Computed values

[rev-vdW-DF2] pseudomorphic Re on Au(110) (remark: the same calculation in r2SCAN+rVV10 missed its lab check on wetting): energy per atom to add monolayer 3 from the unstrained bulk metal = -0.14 eV
[r²SCAN + Landauer transport] interstitial O at the Σ75 (3 -4 0)/(2 -11 10) 52.2° asymmetric grain boundary in CsCl-type RuAl, site ranked 1 of 127 by stability with a machine-learned interatomic potential (1 = most stable), 0.75 solute atoms/nm² (remark: this method missed its lab check on pure metals' clean boundaries): specific resistance added to the clean boundary's = 0.083 fΩ m², specific resistance = 1.42 fΩ m², mean electron reflection probability (incident from the (3 -4 0) grain) = 65.9 %, mean electron reflection probability (incident from the (2 -11 10) grain) = 66.0 %, Landauer conductance per area = 0.4634 ×10¹⁵ S/m²
[rev-vdW-DF2] RhF6(ads) on Rh(111) (remark: this method missed its lab check on binding energies): harmonic free energy of adsorption at 10 Pa (200 °C) = -2.88 eV, harmonic free energy of adsorption at 10 Pa (300 °C) = -2.64 eV, harmonic free energy of adsorption at 10 Pa (400 °C) = -2.41 eV
[B2GP-PLYP-D3(BJ)//ωB97X-D3(BJ)] gaseous CuCp(NH3), name: ammine(cyclopentadienyl)copper (remark: not checked against measurements): vertical ionization energy = 6.84 eV, adiabatic ionization energy = 6.76 eV